DFT results

Within r²SCAN+D3(BJ), a sheet of Hf2VS3Se3 (Cm) (1 layer) is found to have a work function of 6.03 eV.

Within WC, the (001) surface of VMoTaO6 (P-421m) (17.1 Å film) is found to have a work function of 4.16 eV.

The (100) surface of titanium molybdenum nitride (Ti3MoN2) (C2/m) (thickness t = 8.5 Å) was studied in HSE06, where its work function equals 3.22 eV.

Within LDA, the (100) surface of aluminum tin sulfide (AlSnS2) (I4/mcm) (thickness t = 11.7 Å) (remark: doubtful) is found to have a work function of 4.27 eV.

The (100) surface of BaSr8Ca4 intermetallic (I4/m) (thickness t = 7.4 Å) was studied in PBEsol, where its work function equals 2.61 eV.

Within HISS, a (101)-oriented film of Ta3WMn2 intermetallic (~12 Å thick ({310} of the parent cubic lattice), outermost Mn replaced by Cr) (remark: doubtful: the result may owe much to the strain of another method's geometry) is found to have a work function of 4.14 eV.

The (110) surface of BaSrMgIn intermetallic (F-43m) (thickness t = 11.7 Å) was studied in r2SCAN, where its work function equals 2.29 eV.

The (0001) surface of Fe3Pt intermetallic (P63/mmc) (thickness t = 10.6 Å) was studied in HSE06, where its work function equals 4.95 eV.